{"compound": "Zn2VO3(PO4)", "space_group": "Cm, #8", "system": "(010) slab, Zn-terminated, with O beneath, from the bulk band edges", "method": "r2SCAN", "ionization energy [eV]": 7.45}